Task: estimate the PBEsol result for the neutral point defect Al_{Ru} (next to 6 Al, 2 P and 6 Ru) in Al5PRu6 (Immm, #71) (24 atoms/cell).
Answer: density of states within about 0.4 eV of the Fermi level 0.296 states/eV per atom

Q: What does MS-PBEl give for MgPd6Ga8 (R-3)?
A: The density of states within about 0.4 eV of the Fermi level is 0.270 states/eV per atom.